Simulation summary

[RPBE ΔSCF on r2SCAN+rVV10 geometries] gaseous tris(tert-butyl)aluminium (Al(tBu)3), C atom (bonded to 3 C and Al; one of 3 alike), isolated molecule (remark: its lab check passed, but lacked some of these elements): C 1s ionization potential (IP, relative to vacuum, aligned to one experimental line) = 289.37 eV, XPS chemical shift of C 1s vs. C bonded to 4 H in CH4(g) = -1.47 eV
[LAK on r2SCAN geometries] amorphous oxide of In and Ga in the atomic ratio 1:5, In atom (with a share of the trapped electrons; neighbours O at 2.12, 2.17, 2.17 and 2.21 Å; nearest metal In at 2.84 Å; 3.59 Å from the defect) at interstitial H (charge -1; as a hydroxyl; nearest metals Ga at 2.6 Å, Ga at 2.6 Å, In at 2.8 Å, Ga at 3.1 Å and Ga at 3.1 Å) (remark: such values missed their lab check, which had only other elements; a learned potential made the glass; metals trap two of the electrons, and in HSE06 such forms are almost never as stable as charge +1): ¹¹⁵In NMR quadrupolar coupling parameter C_Q = 227 MHz, electric field gradient asymmetry parameter = 0.52
[HISS] m-HfO2, Ba_Hf defect, net spin 1 μB at charge -1 and 0 μB at charge -2 (remark: one charge is never the lowest (negative U); such values missed their lab check): vertical emission energy for recombination of a conduction band electron with the defect in charge state -1 = 2.80 eV, Franck-Condon photoionization energy for electron release from charge -2 = 5.97 eV
[r2SCAN+rVV10] coincidence interface of Ir(111) with bcc Ta(110), matched at 6:5 surface cells, rotated by 19.5°, Ta strained by 0.8% and -1.3% (remark: the same calculation in r2SCAN missed its lab check; an idealized interface): W_adh = 6.43 J/m2
[DFT-HSE06] Sc-doped wurtzite Zn0.67Mg0.33O with Sc on 4.17% of cation sites and charge-compensating vacancies on 2.08% of cation sites, stress-free, one quasi-random Zn29Mg16Sc2O48 cell (remark: the same calculation in r2SCAN+rVV10 missed its lab check): ε∞ (E ⊥ c) = 3.30, high-frequency dielectric constant parallel to the c axis = 3.36
[harmonic transition-state theory on rev-vdW-DF2] CH2C(N)CHO* → CH2C(N)CO* + H* on Cu(111) (remark: this method missed its lab check on barriers): log10 of the forward rate constant in s⁻¹ at 200 °C = 1.8, log10 of the forward rate constant in s⁻¹ at 300 °C = 3.8, log10 of the forward rate constant in s⁻¹ at 400 °C = 5.2, log10 of the reverse rate constant in s⁻¹ at 300 °C, per site at unit coverages = 9.9
[DFT-PBEsol] β-Si3N4(10-10) with 4.5 NH2/nm² and 4.5 NH/nm², band of the wag of NH2 bonded to Si (mixed with the motion of the slab's own bonds; Si-N stretch of NH2 bonded to Si; 6 modes per cell), 1.3 nm² cell (remark: such values missed their lab check in r2SCAN+rVV10; less sure, as it couples to atoms that were held): harmonic vibrational frequency (intensity-weighted average) = 713 cm-1
[detailed balance with unit sticking on optB88-vdW//rev-vdW-DF2] SiH3OC(CH3)(CHC(CH3)(O)) adsorbed on Ru/Si-terminated CsCl-type RuSi(110) (remark: the same calculation in rev-vdW-DF2 missed its lab check on binding energies; a lower, chelated state may have been missed): common logarithm of the desorption rate coefficient k_des in s⁻¹ at 200 °C = -1.8, common logarithm of the desorption rate coefficient k_des in s⁻¹ at 300 °C = 2.1, common logarithm of the desorption rate coefficient k_des in s⁻¹ at 400 °C = 4.8
[PBE0-D3(BJ)//ωB97X-D3(BJ)] gas-phase reaction Si(CH3)3(N(CH3)2) + Si(OCH3)(OSiH3)3 → Si(CH3)3(OCH3) + Si(OSiH3)3(N(CH3)2), second reactant: a molecular model of a methoxy group; surface modeled: silica (remark: not checked against measurements): molar reaction enthalpy ΔrH at T = 298 K = -6.7 kJ/mol
[HSE06 (partly with r2SCAN force constants) + T-matrix and Boltzmann transport] 3C-SiC [F-43m], Fe on Si's site, neutral, 1e20 defects/cm³, 300 K, relaxation-time approximation (remark: the same calculation in r2SCAN missed its lab check; may not be converged in the phonon mesh; from a small supercell, whose images affect the defect strongly): phonon frequency at 50% cumulative lattice thermal conductivity = 3.4 THz, phonon MFP at 50% thermal conductivity accumulation = 1100 nm
[harmonic transition-state theory on r2SCAN+rVV10//rev-vdW-DF2] H transfer from adsorbed cyclo[CH2CH2CH2CHCH] to the Si-terminated RhSi(011) surface (MnP type, indexed with b < a < c) to form adsorbed cyclo[CH2CH2CHCHCH] (remark: the same calculation in rev-vdW-DF2 missed its lab check on barriers): log10 of the forward rate constant in s⁻¹ at 200 °C = 7.4, log10 of the forward rate constant in s⁻¹ at 300 °C = 8.5, log10 of the forward rate constant in s⁻¹ at 400 °C = 9.3, log10 of the reverse rate constant in s⁻¹ at 300 °C, per site at unit coverages = 6.7, log10 of the reaction probability per gas-surface collision at 300 °C = -0.1
[DFT-r2SCAN] amorphous oxide of Ga and Zn in the atomic ratio 1:2, O atom (bonded to 1 Ga and 2 Zn at 1.81 to 1.95 Å) (the higher in coupling of 2 such), defect-free, quenched sample 1 (remark: such values missed their lab check; a learned potential made the glass): nuclear quadrupole coupling constant C_Q of ¹⁷O = 4.72 MHz, electric field gradient asymmetry parameter = 0.61
[LAK on r2SCAN geometries] a-InGaZnO (In:Ga:Zn = 10:1:1), O atom (bonded to 4 In; 2.99 Å from the defect) at interstitial H (charge -1; as H on metal; nearest metals In at 1.8 Å, In at 2.1 Å, In at 2.8 Å, In at 2.8 Å and In at 2.8 Å) (remark: such values missed their lab check; a learned potential made the glass; usually not the lowest form at this charge): nuclear quadrupole coupling constant C_Q of ¹⁷O = -2.11 MHz
[binary-encounter-Bethe (BEB) theory on Hartree-Fock orbitals with an ωB97M-V threshold] gaseous GeCl3(O2CH), name: trichloro(formato)germane (remark: not checked against measurements): electron-impact TICS at 100 eV = 15.2 Å², electron-impact TICS at 200 eV = 12.3 Å², electron-impact TICS at 500 eV = 7.30 Å², electron-impact TICS at 1000 eV = 4.44 Å²
[LAK with a full core hole on r2SCAN geometries] amorphous In-Ga-Zn oxide (In:Ga:Zn = 2:1:1), O atom (of a hydroxyl; neighbours In at 2.16 Å (which has 5 O), In at 2.22 Å (6 O); H at 0.980 Å; 0.98 Å from the defect) at interstitial H (charge +1; as a hydroxyl; nearest metals Zn at 2.5 Å, In at 2.6 Å, In at 2.7 Å, In at 2.9 Å and In at 3.2 Å), 1 eV broadening, energy scale calibrated to ZnO's measured peak (remark: not checked against measurements; a learned potential made the glass): O K-edge XANES peak height (absolute cross section, peak 1 of 3) = 1.38 Mb, maximum cross-section σ_max of O K-edge absorption peak 2 of 3 = 0.64 Mb, peak absorption cross section σ_peak at the oxygen K edge (3rd peak out of 3) = 0.37 Mb
[DFT-PBEsol] Ru [P63/mmc], Cr on Ru's site at the basal ⟨a⟩ edge dislocation, Burgers vector 1/3⟨11-20⟩, line along ⟨1-100⟩, glide plane (0001), one defect per 9.3 Å of line (remark: the same calculation in r2SCAN missed its lab check in other metals): binding energy to the dislocation (positive = attractive) = 0.38 eV
[r2SCAN+rVV10] coherent epitaxial Os layer on clean ZrN(100), 3 monolayers: electronic work function (EWF) = 4.43 eV, min. distance, first deposited layer to substrate nitrogen atoms = 2.09 Å, Bader atomic charge averaged over the first layer = -0.28 e, layer-resolved Hirshfeld spin moment per atom of the top layer, absolute value = 0.11 Bohr magnetons, d-band center of the top layer relative to the Fermi level = -1.79 eV
[r2SCAN + T-matrix and Boltzmann transport] zinc-blende GaP [F-43m], In on Ga's site, neutral, 1e20 defects/cm³ (remark: this method missed its lab check): lattice thermal conductivity at room temperature with a boundary scattering length of 20 nm = 6.75 W/(m·K), lattice thermal conductivity at room temperature with a boundary scattering length of 100 nm = 15.1 W/(m·K), lattice thermal conductivity at room temperature with a boundary scattering length of 1000 nm = 30.2 W/(m·K)
[RPBE//rev-vdW-DF2] CH3 adsorbed on Si-terminated IrSi(011) (axes b < a < c) precovered with 3.2 (Cp) per nm², 1.57 nm² cell (remark: the same calculation in rev-vdW-DF2 missed its lab check on clean surfaces): adsorption energy E_ads (negative = bound) = -1.77 eV
[DFT-r2SCAN] underdense amorphous InGaZnO4 of density 5.24 g/cm³, O atom (bonded to 2 In and 1 Ga at 1.85 to 2.20 Å), defect-free, quenched sample 2 (remark: such values missed their lab check; a learned potential made the glass): nuclear quadrupole coupling constant C_Q of ¹⁷O = 5.02 MHz, electric field gradient asymmetry parameter = 0.60
[rev-vdW-DF2] CH2CHCHC adsorbed on Al-terminated γ-TiAl(110) (remark: this method missed its lab check): formation energy relative to CH4(g) and H2(g) = 3.93 eV
[r2SCAN + transition-state theory with a kT/h prefactor] interfacial O vacancy in the SiO2/Si(001) model 2, 5.0 Å into the amorphous SiO2 from interface 1, total charge +1, reaction: Si-H-Si → Si-Si + H on a nearby anion (remark: one path at one site in one model; not checked against measurements): base-10 logarithm of the zero-point-corrected forward rate in s⁻¹ at 125 °C = -17.2, base-10 logarithm of the zero-point-corrected forward rate in s⁻¹ at 400 °C = -4.7
[DFT-r2SCAN] a-InGaZnO (In:Ga:Zn = 4:2:3), 10 O atoms (those within 4 Å of the defect) at interstitial H (charge -1; as H on metal; nearest metals Zn at 1.6 Å, In at 1.9 Å, In at 2.4 Å, In at 3.1 Å and In at 3.2 Å) (remark: not checked against measurements; a learned potential made the glass; usually not the lowest form at this charge; includes a lasting rearrangement of the glass; without the cell's charged background, about 0.2 eV higher per unit of positive charge): initial-state contribution to the mean oxygen 1s binding-energy shift from the same atoms in the absence of the defect = 0.01 eV
[LAK on r2SCAN geometries] P-doped Ge (Fd-3m, 6.8×10²⁰ cm⁻³, 1.56 at.% substitutional P), periodic array of neutral dopants, at the undoped r2SCAN lattice, no spin-orbit coupling, conduction band edge taken at L (remark: not checked against measurements): Fermi level position above the conduction band edge of the undoped host in the rigid-band approximation (RBA) at the same electron count = 0.374 eV, g(EF) of the undoped host in the rigid-band model at equal electron concentration = 4.8e+21 per eV per cm³
[r2SCAN+rVV10] H-covered Si0.5Ge0.5(100) surface (2×1, 1 H on each dimer atom), etch step H2O2(g) → H2O (near the surface, with no covalent bond to it) + O (on the site's neighbour Si and a further Ge), with the surface's Si-Ge parted (the first reaction of H2O2 near the Si-Si back bond of (*Ge)(*GeH)(*Si)SiH), at a site with one Si that starts bonded to Si at 2.36, Si at 2.36, Si at 2.39 and Ge at 2.41 Å, 1.22 nm² cell (remark: one random arrangement of the alloy): TS bond distance of the O–O bond cleaved in the reaction = 1.71 Å, transition-state imaginary frequency ν‡ (lower limit) = 362 cm-1
[HISS] F on O's site in amorphous In-Ga oxide (In:Ga = 3:1), at an O site originally bonded to Ga at 1.89 Å, Ga at 1.98 Å, In at 2.15 Å, In at 2.45 Å (remark: a learned potential made the glass; not checked against measurements; one site in one model): E_CBM - E(+/−) = -1.39 eV
[r2SCAN+rVV10] SiF3 adsorbed on the α-cristobalite SiO2 (101) surface (4.9 single silanols nm⁻²), coverage 0.61 per nm², intact (remark: this method missed its lab check; at best metastable, as a reacted form is lower in r2SCAN+rVV10): adsorption energy (negative if bound) = -0.53 eV
[r2SCAN-D4//ωB97X-D3(BJ)] electron-induced loss of a singly charged iodine cation from gas-phase SnCl2I2 leaving neutral SnCl2I and 2 free electrons (remark: not checked against measurements): thermodynamic threshold energy at 0 K = 12.64 eV
[DFT-r2SCAN] Al-doped tetragonal (P42/nmc) Hf0.5Zr0.5O2 with Al on 6.25% of cation sites and compensating vacancies on 1.56% of O sites, stress-free, one quasi-random Hf15Zr15Al2O63 cell (remark: not checked against measurements; the tetragonal cell is distorted, and is tetragonal only on average; the cell is held, and may deform if free; the atoms moved further after the cell was relaxed, which leaves some stress): ⟨ε∞⟩ = 4.75
[LAK on r2SCAN geometries] amorphous In-Ga oxide (In:Ga = 2:1), O atom (bonded to 3 In and 1 Ga at 1.82 to 2.38 Å), defect-free, quenched sample 2 (remark: such values missed their lab check; a learned potential made the glass; the sign means little, as η is near 1): nuclear quadrupole coupling constant C_Q of ¹⁷O = 2.76 MHz
[rev-vdW-DF2] Co(CH2CHCH2)(CO)3 adsorbed on (100)-oriented, Co/Si-terminated CoSi after prior adsorption of 3.8 CO per nm², 1.56 nm² cell: net adsorbate charge (Bader partitioning of the electron density) = -1.13 e, work-function difference between the surface with and without the adsorbate = -0.17 eV, highest-frequency harmonic mode of the adsorbate = 3124 cm-1
[harmonic transition-state theory on RPBE//rev-vdW-DF2] reaction Al(CH3)2* + RuF5* → Al(CH3)2F* + RuF4* on the Al-terminated RuAl(100) surface: log10 of the reverse rate constant in s⁻¹ at 300 °C, per site at unit coverages = -11.0